Computed values

Calculations on the reaction Mo(NtBu)2(NMe2)2 → Mo(NtBu)2(NMe2)* + NMe2* (Mo(NtBu)2(NMe2)2 = bis(tert-butylimido)bis(dimethylamido)molybdenum) at a full inhibitor layer of trimethoxy(propyl)silane (bound by Si(nPr)(OMe)3 → SiC5H13O2* + CH2O* + ½ H2; 2.0 per nm²) on pristine Mo(110) (at a gas pressure of 10 Pa, in a 1.54 nm² simulation cell) with transition-state theory on optB88-vdW//r²SCAN+rVV10 (remark: not checked against measurements; a product has no bond to the surface, and might desorb; the inhibitors move aside, over an unknown barrier; with estimated vibrations) yield a log10(k_rev/s⁻¹) at 250 °C of 2.0. With transition-state theory on rev-vdW-DF2//r²SCAN+rVV10, we obtain for the reaction Ru(EtCp)2 → C14H17Ru* + H* (by C-H scission, on the surface's metal atoms; Ru(EtCp)2 = bis(ethylcyclopentadienyl)ruthenium) at a full inhibitor layer of butylamine (bound by BuNH2 → C4H10N* + ½ H2; 5.6 per nm²) on TiN (100), bare (at a gas pressure of 10 Pa, in a 1.78 nm² simulation cell) (remark: not checked against measurements; a higher saddle may lie on the way; from a constrained structure, not a true saddle; other bonds change too; with estimated vibrations) a log10(k_rev/s⁻¹) at 250 °C of 9.6 and a log10 of the fraction of impinging molecules that react at 250 °C of -28.5. With transition-state theory on optB88-vdW//r²SCAN+rVV10, we obtain for the reaction Mo(CO)6 → Mo(CO)5* + CO* at a full inhibitor layer of 2,2,6,6-tetramethyl-3,5-heptanedione (enol) (bound by Hthd → C11H19O2* + ½ H2; 1.3 per nm²) on pristine W(110) (at a gas pressure of 10 Pa, in a 1.48 nm² simulation cell) (remark: not checked against measurements; from a constrained structure, not a true saddle; the rate leaves out the wait in a deeper state, so may be far too fast; the top may be a constrained point on the way into the layer; with estimated vibrations) a log10(k_rev/s⁻¹) at 250 °C of -21.6 and a log10 of the fraction of impinging molecules that react at 250 °C of -13.2. With transition-state theory on optB88-vdW//r²SCAN+rVV10, we obtain for the reaction SiH3(NiPr2) → SiH2(NiPr2)* + H* (SiH3(NiPr2) = (diisopropylamino)silane) at a full inhibitor layer of (dimethylamino)trimethylsilane (bound by SiMe3(NMe2) → SiC5H14N* + ½ H2; 1.9 per nm²) on pristine Ru(0001) (at a gas pressure of 10 Pa, in a 1.57 nm² simulation cell) (remark: not checked against measurements; other bonds change too; the inhibitors move aside, over an unknown barrier; with estimated vibrations) a log10(k_rev/s⁻¹) at 250 °C of 11.2 and a log10 of the fraction of impinging molecules that react at 250 °C of 0.0. Calculations on the reaction O-H* + TiCl4 → O-TiCl3* + HCl on amorphous HfO2 with 6.7×10¹⁴ OH/cm² (at a gas pressure of 10 Pa, in a 1.19 nm² simulation cell) with transition-state theory on r²SCAN+rVV10 (remark: this method missed its lab check on sticking probabilities; one patch of a glass that a learned potential made) yield a log10(k_rev/s⁻¹) at 250 °C of 8.2 and a log10 of the fraction of impinging molecules that react at 250 °C of 0.0. With transition-state theory on HSE06-D3(BJ)//r²SCAN+rVV10, we obtain for the reaction [C2H5O]* + MoOCl4 → Cl* + [C2H5O]MoOCl3 at a full inhibitor layer of ethanol (bound by EtOH + OH* → C2H5O* + H2O; 5.4 per nm²), less one molecule per cell, on amorphous Al2O3 with 7.2 OH per nm² (1.11 nm² cell, gas at 10 Pa) (remark: not checked against measurements; an unconfirmed saddle; in the adsorbed product the ligand only bridges to the surface; one patch of a glass that a learned potential made; the slab has a lower form; with estimated vibrations) a log10(k_rev/s⁻¹) at 400 °C of 10.6. Calculations on the reaction O-H* + Si(nPr)(OMe)3 → O-Si(nPr)(OMe)2* + MeOH (Si(nPr)(OMe)3 = trimethoxy(propyl)silane) on amorphous Ta2O5 with 4.7×10¹⁴ OH/cm² (at a gas pressure of 10 Pa, in a 1.27 nm² simulation cell) with transition-state theory on r²SCAN+rVV10 (remark: this method missed its lab check on sticking probabilities; one patch of a glass that a learned potential made; other bonds change too; the saddle may be that of another motion; the slab has a lower form) yield a log10(k_rev/s⁻¹) at 250 °C of -2.7. Calculations on the reaction [C2F3O2]* + HfCl4 → Cl* + [C2F3O2]HfCl3* at a full inhibitor layer of CF3COOH (bound by CF3COOH → C2O2F3* + ½ H2; 6.1 per nm²) on bare Cu(111) (1.48 nm² cell, gas at 10 Pa) with transition-state theory on r²SCAN+rVV10 (remark: not checked against measurements; a chelated product may be lower; from a constrained structure, not a true saddle; the top may be a constrained point on the way into the layer; with estimated vibrations) yield a log10(k_rev/s⁻¹) at 250 °C of -2.7.